Simulation summary

Calculations on Rb3Cr3Se2S4 (space group P1) with DFT (PBEsol) (remark: doubtful) yield a direction-averaged hole mass mh (harmonic mean) of 1.749 m0.